First-principles data

1. AlFeO3 (Amm2): PBEsol (remark: not the ground state) formation enthalpy -2.06 eV/atom
2. La2AlSi2 (Immm): r2SCAN+SOC formation enthalpy -0.69 eV/atom
3. Ti2NbIn (Fm-3m): r²SCAN formation enthalpy -0.16 eV/atom
4. AuCu2In (P4/mmm): TPSS (remark: doubtful: it includes the strain energy of another functional's geometry) formation enthalpy -0.06 eV/atom
5. Zr2Ta2Au (I4/mmm): r2SCAN+D3(BJ)-ATM formation enthalpy -0.23 eV/atom
6. Pt5SiP (P4/mmm): BLYP formation enthalpy -0.19 eV/atom
7. Ti3Ir2In3 (P-62m): r²SCAN formation enthalpy -0.62 eV/atom
8. InSnBi (F-43m): OFR2 formation enthalpy 0.16 eV/atom
9. Cd3Zn2S4Te (Imm2): optB88-vdW (remark: doubtful: it includes the strain energy of another functional's geometry) formation enthalpy -0.71 eV/atom
10. Sc2AsS (P63/mmc): r²SCAN formation enthalpy -1.88 eV/atom
11. Pb2ZnS3 (Immm): r²SCAN formation enthalpy -0.62 eV/atom
12. Tl2MgGeS4 (I-42m): LDA formation enthalpy -0.71 eV/atom
13. TiAuAl (F-43m): PET-OMAD-S (machine-learned potential) formation enthalpy -0.45 eV/atom
14. AgVF6 (C2/m): WC (remark: doubtful: it includes the strain energy of another functional's geometry) formation enthalpy -2.26 eV/atom
15. PbSiCSn (P3m1): PBEsol formation enthalpy 0.63 eV/atom
16. RbInS2 (I-4m2): PET-OMAD-S (machine-learned potential) formation enthalpy -0.93 eV/atom
17. LuNbSi (P4/nmm): PBEsol formation enthalpy -0.66 eV/atom
18. TiTaN2 (Pmmn): WC (remark: doubtful: it includes the strain energy of another functional's geometry) formation enthalpy -1.79 eV/atom
19. KAlH2 (Cmcm): WC formation enthalpy -0.26 eV/atom
20. RuB2 (Pmmn): LDA (remark: doubtful: it includes the strain energy of another functional's geometry) formation enthalpy -0.30 eV/atom
21. TiZrMo4 (F-43m): MACE-MPA-0 (machine-learned potential) formation enthalpy -0.06 eV/atom
22. TiSi4C5 (I-4): HSE06 formation enthalpy -0.21 eV/atom
23. AlTe (C2/m): PET-MAD-S 1.6+D3(BJ) (machine-learned potential) formation enthalpy -0.44 eV/atom
24. BeCd2Se3 (P3m1): PET-OMat-S (machine-learned potential) formation enthalpy -0.57 eV/atom